Computed values

1. heavily Cd-doped 4H-SiC (P6_3mc) with 2.78% substitution on the C sublattice (1.3×10²¹ cm⁻³), neutral dopants periodically arranged on hexagonal sites (4 Si neighbors, symmetry 3m), undoped lattice constants from r2SCAN, SOC omitted: TASK on r2SCAN geometries (remark: not checked against measurements; another form is close in energy, and other methods may prefer it; one dopant per cell can't show mixed charge states) ratio of free-carrier concentration in the host bands to dopant concentration 0.00
2. tin-doped TiO2 in the anatase (I41/amd) structure (Sn on 1.56% of Ti sites, 4.6×10²⁰ Sn atoms per cm³), periodic charge-neutral doping, pristine r2SCAN lattice constants, SOC not included: TASK on r2SCAN geometries (remark: not checked against measurements) ratio of free-carrier concentration in the host bands to dopant concentration 0.00
3. O-substituted 2H-MoSe2 (P63/mmc, 2.08% of Se replaced, N_O = 6.7×10²⁰ cm⁻³), ordered uncharged dopants in a bulk layered crystal, r2SCAN+rVV10-optimized lattice of the undoped material, spin-orbit effects ignored: HSE06 on r2SCAN+rVV10 geometries (remark: not checked against measurements) ratio of free-carrier concentration in the host bands to dopant concentration 0.00, calculated Eg (undoped host) 1.387 eV, calculated minimum filled-to-empty band gap E_gap of the doped material across the Brillouin-zone sampling points 1.365 eV
4. heavily O-doped 4H-SiC (P6_3mc) with 6.25% substitution on the Si sublattice (3.0×10²¹ cm⁻³), uncharged dopants in a regular array, each on a quasi-cubic site next to 4 carbon atoms, r2SCAN lattice as before doping, mirror-only site symmetry, SOC ignored: r2SCAN (remark: not checked against measurements; the structure may be peculiar to so small a cell; another form is close in energy, and other methods may prefer it; one dopant per cell can't show mixed charge states) ratio of free-carrier concentration in the host bands to dopant concentration 0.00
5. InAs (F-43m) with Cl on 6.25% of the As sites (1.1×10²¹ cm⁻³), periodic array of neutral dopants, at the undoped r2SCAN+rVV10 lattice, site symmetry mm2, no spin-orbit coupling: TASK on r2SCAN geometries (remark: not checked against measurements; the host is distorted throughout the cell; one dopant per cell can't show mixed charge states) ratio of free-carrier concentration in the host bands to dopant concentration 0.00
6. MgZnO2:Ge (space group Pmc2₁) with Ge substituting 12.5% of Mg, [Ge_Mg] = 2.6×10²¹ cm⁻³, neutral dopants arranged periodically in an ordered alloy, fixed undoped r2SCAN cell, without spin-orbit interaction: HSE06 on r2SCAN geometries (remark: not checked against measurements; the host is distorted throughout the cell; one dopant per cell can't show mixed charge states) ratio of free-carrier concentration in the host bands to dopant concentration 0.00
7. 2H-WS2 (P63/mmc) with Ti on 4.17% of the W sites (7.7×10²⁰ cm⁻³), bulk layered crystal, periodic array of neutral dopants, at the undoped r2SCAN+rVV10 lattice, no spin-orbit coupling: HSE06 on r2SCAN+rVV10 geometries (remark: not checked against measurements; one dopant per cell can't show mixed charge states) ratio of free-carrier concentration in the host bands to dopant concentration 0.00
8. rhombohedral InGaZnO4 (R3m) with V substituting for 11.1% of the In (1.4×10²¹ dopants per cm³), host crystal with unmixed Ga and Zn layers at its undoped r2SCAN lattice constants, regularly spaced neutral dopants on sites with mirror symmetry only, without spin-orbit effects: TASK on r2SCAN geometries (remark: not checked against measurements; another form is close in energy, and other methods may prefer it; the relaxation didn't fully converge; one dopant per cell can't show mixed charge states) ratio of free-carrier concentration in the host bands to dopant concentration 0.00
9. β-phase Ga2O3 (C2/m) at a doping level of 1.6×10²¹ cm⁻³ (Te substituting for 4.17% of the Ga atoms), neutral dopant in a periodic supercell, site coordinated by 6 O, undoped r2SCAN lattice parameters, Cs site symmetry, without SOC: HSE06 on r2SCAN geometries (remark: not checked against measurements; another form is close in energy, and other methods may prefer it; one dopant per cell can't show mixed charge states) ratio of free-carrier concentration in the host bands to dopant concentration 0.00
10. β-phase Ga2O3 (C2/m) at a doping level of 1.6×10²¹ cm⁻³ (Se substituting for 4.17% of the Ga atoms), neutral dopant in a periodic supercell, site coordinated by 4 O, undoped r2SCAN lattice parameters, Cs site symmetry, without SOC: LAK on r2SCAN geometries (remark: not checked against measurements; another form is close in energy, and other methods may prefer it; one dopant per cell can't show mixed charge states) ratio of free-carrier concentration in the host bands to dopant concentration 0.00
11. zirconium-doped cubic SrTiO3 (space group Pm-3m), 6.25% Ti-site substitution, 1.0×10²¹ cm⁻³, periodic charge-neutral doping, pristine r2SCAN lattice constants, SOC not included: r2SCAN (remark: not checked against measurements; forms that distort the whole host were lower) ratio of free-carrier concentration in the host bands to dopant concentration 0.00
12. 4H-SiC (P63mc) with Ti on 1.56% of the C sites (7.6×10²⁰ cm⁻³), periodic array of neutral dopants, site beside 4 Si (quasi-cubic), at the undoped r2SCAN lattice, site symmetry m, no spin-orbit coupling: r2SCAN (remark: not checked against measurements) ratio of free-carrier concentration in the host bands to dopant concentration 0.00
13. hexagonal MoSe2 (2H, P63/mmc) with 6.25% O occupancy of the Se site (2.0×10²¹ O atoms/cm³), ordered uncharged dopants in a bulk layered crystal, r2SCAN+rVV10-optimized lattice of the undoped material, spin-orbit effects ignored: r2SCAN on r2SCAN+rVV10 geometries (remark: not checked against measurements) ratio of free-carrier concentration in the host bands to dopant concentration 0.00
14. Cl-substituted GaAs (F-43m, 3.12% Cl occupancy on the As site, 6.9×10²⁰ cm⁻³), host at its undoped r2SCAN lattice constants, regularly spaced neutral dopants with local mm2 symmetry, without spin-orbit effects: HSE06 on r2SCAN geometries (remark: not checked against measurements; one dopant per cell can't show mixed charge states) ratio of free-carrier concentration in the host bands to dopant concentration 0.00
15. heavily Pb-doped 4H-SiC (P6_3mc) with 2.78% substitution on the Si sublattice (1.3×10²¹ cm⁻³), neutral dopants periodically arranged on hexagonal sites (4 C neighbors, symmetry 3m), undoped lattice constants from r2SCAN, SOC omitted: LAK on r2SCAN geometries (remark: not checked against measurements; another form is close in energy, and other methods may prefer it) ratio of free-carrier concentration in the host bands to dopant concentration 0.00
16. bulk InP (F-43m) in which Ga substitutes for 6.25% of the In (N_Ga = 1.2×10²¹ cm⁻³), neutral dopant repeated periodically, cell clamped at the dopant-free r2SCAN+rVV10 lattice, SO coupling ignored: LAK on r2SCAN geometries (remark: not checked against measurements) ratio of free-carrier concentration in the host bands to dopant concentration 0.00
17. 3C-SiC (F-43m) with Cd on 3.12% of the Si sites (1.5×10²¹ cm⁻³), periodic array of neutral dopants, at the undoped r2SCAN lattice, no spin-orbit coupling: TASK on r2SCAN geometries (remark: not checked against measurements; one dopant per cell can't show mixed charge states) ratio of free-carrier concentration in the host bands to dopant concentration 0.00
18. Ce_Sn-doped Zn2SnO4 (P4122) at 6.25% Sn-site occupancy, 7.7×10²⁰ cm⁻³, periodic charge-neutral doping, pristine r2SCAN lattice constants, SOC not included: r2SCAN (remark: not checked against measurements) ratio of free-carrier concentration in the host bands to dopant concentration 0.00
19. hexagonal MoTe2 (2H, P63/mmc) with 6.25% S occupancy of the Te site (1.6×10²¹ S atoms/cm³), ordered uncharged dopants in a bulk layered crystal, r2SCAN+rVV10-optimized lattice of the undoped material, spin-orbit effects ignored: HSE06 on r2SCAN+rVV10 geometries (remark: not checked against measurements) ratio of free-carrier concentration in the host bands to dopant concentration 0.00, calculated Eg (undoped host) 1.181 eV, calculated minimum filled-to-empty band gap E_gap of the doped material across the Brillouin-zone sampling points 1.020 eV